DFT results

compound, case, functional, remark, result
atomic fluorine overlayer on the Mo/Si-terminated tetragonal MoSi2(110) surface, surface cell area 1.25 nm², harmonic free energies on rev-vdW-DF2, "not checked against measurements; rough, and ignores reactions; a lower bound, as no denser layer was counted", "thermodynamic equilibrium coverage (T = 200 °C, p = 10 Pa F2) 16.8 per nm²; thermodynamic equilibrium coverage (T = 300 °C, p = 10 Pa F2) 16.8 per nm²; thermodynamic equilibrium coverage (T = 400 °C, p = 10 Pa F2) 16.8 per nm²"
layer of atomic chlorine adsorbed on silicon-terminated HfSi(210) (cell axes ordered b < c < a), surface cell area 1.07 nm², harmonic free energies on rev-vdW-DF2, "not checked against measurements; rough, and ignores reactions; a lower bound, as no denser layer was counted", "thermodynamic equilibrium coverage (T = 200 °C, p = 10 Pa Cl2) 9.4 per nm²; thermodynamic equilibrium coverage (T = 300 °C, p = 10 Pa Cl2) 9.4 per nm²; thermodynamic equilibrium coverage (T = 400 °C, p = 10 Pa Cl2) 9.4 per nm²"